| crystal | case | functional | remark | ΔH_298 with respect to the isolated reactants [kJ mol⁻¹] |
|---|---|---|---|---|
| product-side complex in the gas-phase protolytic ligand exchange NiCl<sub>2</sub> + HBr → NiBrCl + HCl | triplet state | PBE0-D3(BJ)//ωB97X-D3(BJ) | not checked against measurements | -50.9 |
| an intermediate of the gas-phase ligand exchange Hf(CH3O)4 + SiH3N(CH3)2 → Hf(N(CH3)2)(CH3O)3 + SiH3OCH3 | singlet, with both the old and the new bonds | r²SCAN-D4//ωB97X-D3(BJ) | not checked against measurements | -52.1 |
| the product complex of the gas-phase ligand exchange CoCl2 + Al(C2H5)3 → Co(C2H5)Cl + Al(C2H5)2Cl | quartet | ωB97M-V//ωB97X-D3(BJ) | not checked against measurements | -161.3 |
| reactant complex of the gas-phase reaction Al(CH3CH(CH3)O)(CH3)2 + SiCl(OSiH3)3 → Al(CH3CH(CH3)O)(CH3)Cl + Si(CH3)(OSiH3)3 | singlet; second reactant: a molecular model of a chloride; surface modeled: silica | r²SCAN-D4//ωB97X-D3(BJ) | not checked against measurements | -93.3 |
| gas-phase complex formed between NbF<sub>5</sub> and CH<sub>3</sub>C(O)OH before protolysis releases HF and leaves Nb(CH<sub>3</sub>C(O)O)F<sub>4</sub> | singlet spin state | PW6B95-D3(BJ)//ωB97X-D3(BJ) | not checked against measurements | -101.9 |
| prereaction complex for gas-phase formation of RuO(HCOO)F<sub>3</sub> and HF from RuOF<sub>4</sub> and HCOOH by protonolysis | singlet spin state | PBE0-D3(BJ)//ωB97X-D3(BJ) | not checked against measurements | -56.1 |
| reactant complex of the gas-phase oxidative addition Ru(chd)(CO)2 + PH3 → RuH(PH2)(chd)(CO)2 | singlet; chd: 1,3-cyclohexadiene | PBE0-D3(BJ)//ωB97X-D3(BJ) | not checked against measurements | -156.7 |
| reactant complex of the gas-phase protolysis Cu(dmap)2 + CH3OH → Cu(CH3O)(dmap) + Hdmap | doublet; Hdmap: 1-dimethylamino-2-propanol, dmap: 1-dimethylamino-2-propoxide | PBE0-D3(BJ)//ωB97X-D3(BJ) | not checked against measurements | -48.2 |